| compound | case | functional | remark | result |
|---|---|---|---|---|
| interstitial H near the interface of amorphous HfO2 on amorphous Al2O3 | 0.3 Å into the amorphous Al2O3 from interface 2, bonded to 1 O at charge +1, bonded to 2 Hf at charge -1 | HSE | one site in one model; a metastable level; its depth differs with its charge; this method missed its lab check; includes rebonding | vertical level above valence band of amorphous HfO2 (charge 0 to +1) 0.41 eV; relaxation energy after the vertical transition (charge 0 to +1) 4.77 eV; mass-weighted displacement ΔQ between the charge states (+1/0) 6.7 amu^½ Å |
| oxygen vacancy (V_O) close to the interface between amorphous HfO2 and amorphous SiO2 | 0.3 Å into the amorphous HfO2 from interface 1, at a site bonded to 1 Hf + 1 Si | HSE | one site in one model; a metastable level; this method missed its lab check | vertical level above valence band of amorphous HfO2 (charge +1 to 0) 4.13 eV; relaxation energy after the vertical transition (charge +1 to 0) 1.80 eV; vertical level above valence band of amorphous HfO2 (charge 0 to +1) 0.74 eV; relaxation energy after the vertical transition (charge 0 to +1) 1.59 eV; mass-weighted displacement ΔQ between the charge states (+1/0) 4.7 amu^½ Å |